We ran PBEsol at r2SCAN's lattice on O on C's site in C (Fd-3m) (charge -2, Cs but nearly C2v symmetry, atom: the defect's O, with 2 C as neighbours) and found that its highest single-atom vibrational wavenumber with all other atoms frozen is 926 cm-1.
We ran harmonic transition-state theory on RPBE//rev-vdW-DF2 on the reaction Cu(dmap)2* → Cu(dmap)* + dmap* on Al-terminated θ-CuAl2(001) precovered with 2.7 CH3CH(CH2)CH3 per nm² (1.83 nm² cell, dmap: 1-dimethylamino-2-propoxide) (remark: the surface itself rearranges; the layer rearranges into a higher form than its reference, and a lower one may exist; the search may have missed a lower arrangement of the layer; any barrier to entering the layer is left out; may be too fast, as any rise to the separated fragments isn't counted) and found that its log10 of the unblocked reaction probability per gas-surface encounter at 300 °C (no blocking by the layer) is -9.3.
When one impact of a neutral 25 eV Kr atom on rearranged form of amorphous SiO2 with F (incident along the normal, aimed at a point 0.1 Å from the highest Si atom, on a line that passes 0.89 Å from F 0.8 Å above the top and 0.10 Å from Si 0.4 Å below the top, slab at 0 K, at the moment of the greatest force on the projectile) is calculated with r2SCAN molecular dynamics (remark: the total energy wasn't well conserved; one trajectory, not a mean; a learned potential made the glass), the kinetic energy carried by the projectile is 4.67 eV.
When gaseous Al(OH)(Me-amd)2 (name: bis(N,N'-dimethylacetamidinato)(hydroxo)aluminium) is calculated with binary-encounter-Bethe (BEB) theory on Hartree-Fock orbitals with an ωB97M-V threshold (remark: not checked against measurements), the total ionisation cross section σ_ion for 8 eV electrons is 0.219 Å², the total ionisation cross section σ_ion for 10 eV electrons is 1.08 Å², the total ionisation cross section σ_ion for 12 eV electrons is 2.02 Å², the total ionisation cross section σ_ion for 15 eV electrons is 4.48 Å², the total ionisation cross section σ_ion for 20 eV electrons is 11.0 Å² and the total ionisation cross section σ_ion for 30 eV electrons is 21.3 Å².
We ran DFT-r2SCAN on Cr at the Σ17 (530)[001] symmetric tilt boundary in bcc Mo (solute on the Mo site 1.9 Å away from the interface plane, boundary area of 0.87 nm² per solute atom) (remark: this method missed its lab check) and found that its E_seg relative to a substitutional site in bulk Mo (negative if bound) is 0.00 eV.
We ran DFT-r2SCAN on a Li-for-Ga substitution neighboring a Sn-for-Ga substitution (LiGa–SnGa) in hexagonal gallium nitride (ground-state structure at each charge state q) (remark: not checked against measurements) and found that its (−1/0) defect level above the top of the valence band is 0.44 eV, its pressure coefficient of the (0/-1) charge transition level with respect to the valence band edge is -3 meV/GPa and its d[E_C − ε(0/-1)]/dP is 39 meV/GPa.
When AlN in the sodium chloride structure with Be occupying 18.8% of the cation positions and 6.25% of the N positions left vacant to balance the charge (zero stress, one Al₃₉Be₉N₄₅ special quasirandom structure (SQS)) is calculated with r2SCAN+rVV10, the mean Bader charge on Al atoms is 2.53 e, the mean Bader charge on Be atoms is 1.74 e and the mean Bader charge on N atoms is -2.54 e.
When Si-site Ta at the Si-core Frank partial dislocation of vacancy character in silicon carbide (P6₃mc, hexagonal) (4H polytype, b = 1/4[0001], line direction ⟨11-20⟩, fault plane (0001), lowest-energy core found, one defect every 12.3 Å along the line) is calculated with dielectric-dependent r2SCAN hybrid on r2SCAN geometries (remark: the same calculation in r2SCAN missed its lab check in Si), the binding energy to the dislocation in charge state +1 (positive = attractive) is 1.28 eV.
We ran r2SCAN+rVV10 on a free-standing (011) film of 8 cation layers cut from polar orthorhombic (Pca21) ZrO2 (polar axis c, at -3% biaxial strain, bare) (remark: not checked against measurements; it may have no barrier to the lower form; only metastable; the k-mesh can miss a band edge) and found that its electron affinity of the P+ face measured from the bulk E_C is 2.03 eV and its electron affinity (EA) based on the bulk conduction band edge, on the face with negative polarisation charge is 3.31 eV.
When wurtzite AlN with Zn on 16.7% of the cation sites and Ti on 16.7% of the cation sites ((0001) film at 0% biaxial strain, one quasi-random Al32Zn8Ti8N48 cell, lowest unconstrained path found for polarization reversal in 48 formula units) is calculated with DFT-PBEsol (remark: not checked against measurements), the energy barrier for polarization reversal is 87.0 meV per formula unit.
We ran r2SCAN+rVV10//rev-vdW-DF2 on the reaction CH3OH* → CH3O* + H* on Rh(211) precovered with 1.7 (EtCp) per nm² (1.78 nm² cell) (remark: the same calculation in rev-vdW-DF2 missed its lab check on clean surfaces' barriers; the slab's lower magnetic state isn't used) and found that its transition-state energy relative to the adsorbed reactant is 0.59 eV and its reverse barrier referenced to the products adsorbed separately is 1.19 eV.
We ran DFT-PBEsol on a La-for-Be substitution (LaBe) in bromellite (beryllium oxide) (charge state +1) and found that its smallest eigenvalue of the on-site force-constant matrix of La is 24.8 eV/Å², its on-site force constant of La along the intermediate principal axis is 24.8 eV/Å² and its on-site force constant of La along the stiffest direction is 29.9 eV/Å².
We ran binary-encounter-Bethe (BEB) theory on G0W0 levels//ωB97X-D3(BJ) on gaseous C6F14 (name: perfluorohexane) (remark: not checked against measurements) and found that its total ionisation cross section σ_ion for 15 eV electrons is 0.0988 Å², its total ionisation cross section σ_ion for 20 eV electrons is 2.07 Å², its total ionisation cross section σ_ion for 30 eV electrons is 9.03 Å², its total ionisation cross section σ_ion for 50 eV electrons is 17.8 Å², its total ionisation cross section σ_ion for 70 eV electrons is 21.8 Å² and its total ionisation cross section σ_ion for 100 eV electrons is 23.9 Å².
When the N₂ interstitial in amorphous In-Zn oxide with a cation ratio of In:Zn = 5:1 is calculated with DFT-r2SCAN (remark: a learned potential made the glass; not checked against measurements; a lower hop is often missed; one hop doesn't show how mobile it is), the standard deviation across sites next to voids of the minimum single-jump diffusion barrier of N₂ (q = 0) is 0.83 eV.
We ran HISS + transition-state theory with a kT/h prefactor on Ge dangling bond back-bonded to two Ge and one O near the Al₂O₃/Ge(001) interface (0.9 Å into the Ge from interface 1, the upper (001) face of Ge against Al2O3, total charge 0, reaction: Ge• + HCl → Ge-Cl + H) (remark: one path at one site in one model; the released atom ends up bonded, not free; not checked against measurements) and found that its base-10 logarithm of the zero-point-corrected forward rate in s⁻¹ at 125 °C is 10.0, its base-10 logarithm of the zero-point-corrected forward rate in s⁻¹ at 400 °C is 11.4, its base-10 logarithm of the reverse rate constant (s⁻¹) including zero-point energy at 125 °C is -3.7 and its base-10 logarithm of the reverse rate constant (s⁻¹) including zero-point energy at 400 °C is 3.3.
When a free-standing wire, 1.05 nm across and running along [101̄0], of rhenium (P6₃/mmc, hexagonal) (28 atoms per unit cell) is calculated with PBEsol on rescaled r2SCAN geometries (remark: functionals differ widely on its moments), the maximum atomic magnetic moment is 0.00 μ_B.
We ran rev-vdW-DF2 on atomic N coadsorbed with 8.9 preadsorbed NH per nm² on Ru(101̄5) (simulation cell of 1.35 nm² in the surface plane) (remark: the layer rearranges into a higher form than its reference, and a lower one may exist) and found that its minimum adsorbate–surface N–Ru distance is 1.93 Å.
We ran PBEsol ΔSCF on r2SCAN+rVV10 geometries on a W atom (in a molecule with no bond to the surface; bonded to 4 N) of intact adsorbed W(NtBu)2(NMe2)2 on hydroxyl-covered (0001) face of alpha-Al₂O₃ bearing 15.3 bridged OH groups per square nanometre (θ = 0.73 nm⁻²) (remark: its lab check passed, but had no case like this; its calibration, in a metal, may not carry over; less sure for a transition metal in a compound) and found that its BE(W 4f7/2) relative to E_vac of the surface prior to adsorption (single-line experimental calibration) is 37.23 eV.
We ran PBEsol on rescaled r2SCAN geometries on an additional N atom in a-W₂C (single cell, most stable site, neighbours W 1.99, 2.00, 2.01, 2.15, 2.22 Å, no ZPE) (remark: not checked against measurements; a most stable site has a host atom moved to another place, and a lower one may have been missed; a learned potential made the glass) and found that its solution energy per atom at the most stable site relative to N₂ gas is -0.93 eV.
We ran HSE06 on r2SCAN geometries on crystalline BP (F-43m) containing 6.25 C_P impurities per hundred P sites (2.7×10²¹ cm⁻³) (periodic dopants in the neutral charge state, lattice vectors of the r2SCAN-relaxed undoped host, spin-orbit effects omitted) (remark: this method missed its lab check) and found that its computed change in the gap between the host-like VBM and CBM on doping is -0.075 eV.
When a C atom (bonded to 1 H at 1.09 Å, 1 C at 1.70 Å and 2 Si at 1.86 to 1.87 Å; 3.8 Å from the defect's centre; 0.1 Å into the amorphous SiO2 from the interface at the Si face (0001) of 4H-SiC) at an O vacancy (charge +2; 2.7 Å into the amorphous SiO2 from the interface at the Si face (0001) of 4H-SiC) in a stack of 4H-SiC/SiO₂ heterostructure formed on the polar faces is calculated with HSE06 ΔSCF (remark: atoms' shifts narrowly missed their lab check; one small model of the interface; not converged with the cell's size), the C 1s binding energy shift with respect to the same atom without the defect is 2.43 eV.
We ran PBEsol on r2SCAN geometries on an extra Co atom in amorphous TiSi2O6 (mean over cells' lowest sites) (remark: not checked against measurements; a learned potential made the glass; charge or spin leaves the guest in some cells; an electronic state is unsure; this method may prefer other sites) and found that its (−1/0) defect level above the top of the valence band is 3.31 eV.
When the gas-phase dissociation Fe(dmbd)(CO)3⁺ → Fe(dmbd)(CO)2⁺ + CO (dmbd: 2,3-dimethylbutadiene) is calculated with ωB97M-V//ωB97X-D3(BJ) (remark: not checked against measurements; far from the other functionals; the double hybrid and the other functionals disagree; a ground state's spin is unsure), the 0 K dissociation energy is 0.99 eV.
We ran DFT-r2SCAN on an Os-for-In substitution (OsIn) in bixbyite indium oxide (In site surrounded by 6 O atoms averaging 2.19 Å away, m_tot(q = +3) = 2 μB, m_tot(q = +2) = 3 μB, q = +2 not in its ground-state configuration) (remark: the host also self-traps holes; such energies were too low in their lab check) and found that its vertical photoionisation energy for hole release from charge state +3 is 1.40 eV.
We ran DD-PBE0 on hydrogen interstitial defect in a-In-W-O, In/W = 5/1 (Fermi level at the conduction band minimum (CBM), statistics over 18 possible electron trap sites) (remark: a learned potential made the glass; not checked against measurements; single trapped electrons weren't searched, and may be lower in hybrids) and found that its fraction of sites with stable charge state +1 is 56 % and its fraction of sites with stable charge state -1 is 44 %.
We ran rev-vdW-DF2 on the reaction CH3NCH2* → CH2NCH2* + H* on Pt(111) and found that its stretched C-H bond length in the TS geometry (bond breaking) is 1.56 Å, its magnitude of the TS imaginary frequency with the slab atoms held fixed is 724 cm-1, its net Bader charge of the adsorbate at the transition state is 0.04 e and its ZPE difference between transition state and initial state is -0.16 eV.
When gaseous Fe(dmbd) (name: (2,3-dimethylbutadiene)iron) is calculated with binary-encounter-Bethe (BEB) theory on G0W0 levels//ωB97X-D3(BJ) (remark: not checked against measurements), the total ionisation cross section σ_ion for 8 eV electrons is 0.377 Å², the total ionisation cross section σ_ion for 10 eV electrons is 1.19 Å², the total ionisation cross section σ_ion for 12 eV electrons is 2.17 Å², the total ionisation cross section σ_ion for 15 eV electrons is 4.36 Å², the total ionisation cross section σ_ion for 20 eV electrons is 8.73 Å² and the total ionisation cross section σ_ion for 30 eV electrons is 14.9 Å².
We ran rev-vdW-DF2//r2SCAN+rVV10 on a neutral N atom on Si's site in 4H-SiC(112̄0):H (1.07 nm² slab cell) (remark: r2SCAN+rVV10 missed its lab check; includes a rearrangement of the surface; the dopant has lost some of that site's bonds) and found that its segregation energy from the fifth atomic layer to the top atomic layer (negative if favourable) is -2.28 eV, its segregation energy from the fifth to the second atomic layer (negative if favorable) is -0.69 eV, its segregation energy, E(atomic layer 3) − E(atomic layer 5) is -0.11 eV and its segregation energy E(L4) − E(L5) is -0.06 eV.
When the product complex of the gas-phase protolysis SiF3OCH3 + CH3OH → SiF2(OCH3)2 + HF (singlet) is calculated with ωB97X-D3(BJ), the entropy relative to the separated reactants at 298 K and 1 bar is -138.3 J/(mol K) and the Hirshfeld partial charge summed over the first reactant's atoms is -0.11 e.
When an O₂Si≡Si• centre near the SiO₂/Si(111) interface (1.4 Å into the amorphous SiO2 from interface 1, total charge 0, reaction: Si-H → bare Si + H in a nearby bond) is calculated with RPBE (remark: one path at one site in one model; the end is hardly a minimum; the products have a lower arrangement; the same calculation in HSE06 missed its lab check), the reverse activation energy is 0.00 eV and the reaction energy, ΔE is 3.19 eV.
When a Si vacancy near the Al₂O₃/4H-SiC(0001) interface (5.9 Å into the 4H-SiC from interface 1, the Si face, (0001), of 4H-SiC against Al2O3, at a site bonded to 4 C, Fermi level at the VBM of 4H-SiC, against Si) is calculated with HISS (remark: one site in one model; the defect moves or rebonds away from this site; not checked against measurements), the ΔE_f, charge state +2 is 4.17 eV, the ΔE_f, charge state +1 is 5.73 eV and the ΔE_f, charge state 0 is 8.06 eV.
When N on the B site (NB) in c-boron nitride (total spin moment of 0 μB in the 0 charge state and 1 μB in the -1 charge state) is calculated with HISS (remark: this method missed its lab check), the (−1/0) defect level above the top of the valence band is 5.41 eV and the (−1/0) defect level below the bottom of the conduction band is 1.24 eV.